Calculated properties

Task: estimate the HISS result for substitutional As on the O site in monoclinic HfO$_{2}$ in P2$_{1}$/c (4-coordinate O site, mean O–Hf bond length 2.20 Å, spin-only moments 0 μB (charge +5) and 1 μB (charge +4), charge +5 in a higher-lying local minimum) (remark: it has rearranged away from the named sites; one charge is never the lowest (negative U); an unsure charge correction; such values missed their lab check).
Answer: emission width at 0 K (electron capture at charge +5) 0.57 eV

Task: estimate the r2SCAN result for substitutional Ir on the Si site in β-Si$_{3}$N$_{4}$ in P6$_{3}$/m (overall spin moment 2 μB when the defect charge is -1, 1 μB when it is -2) (remark: the spin is unsure; such values missed their lab check).
Answer: emission width at 0 K (hole capture at charge -2) 0.46 eV

Task: estimate the HSE06 result for Zr in an interstitial position in diamond cubic Si (overall spin moment 2 μB when the defect charge is +2, 3 μB when it is +1) (remark: the spin is unsure; such values missed their lab check).
Answer: emission width at 0 K (electron capture at charge +2) 0.10 eV and emission width at 0 K (hole capture at charge +1) 0.11 eV

Task: estimate the HSE06 result for Mo in an interstitial position in 4H-SiC in P6$_{3}$mc (overall spin moment 2 μB when the defect charge is +2, 1 μB when it is +1) (remark: the spin is unsure; such values missed their lab check).
Answer: emission width at 0 K (electron capture at charge +2) 0.37 eV